## triclinic Pt2Au13 intermetallic [P-1, no. 2], neutral vacancy on the Au sublattice (site 6 of 7), 30-atom supercell, Au-rich conditions
optPBE-vdW results
remark: doubtful: it includes the strain energy of another functional's geometry
E_f: 0.38 eV

## tetragonal Ge3C2 [I-4m2, no. 119], neutral vacancy on the Ge sublattice (site 4 of 4), 50-atom supercell, Ge-rich conditions
LDA results
remark: doubtful: it includes the strain energy of another functional's geometry
E_f: -4.03 eV

## NaCuMnSe2 [Cm], neutral Mn vacancy, 30-atom cell, from the pure elements
r2SCAN results
remark: doubtful: it includes the strain energy of another functional's geometry
E_f: 1.65 eV

## Li3CuCl4 [R3m], neutral Li vacancy (site 3 of 3), 32-atom cell, from the pure elements
MACE-MPA-0 (machine-learned potential) results
E_f: 2.92 eV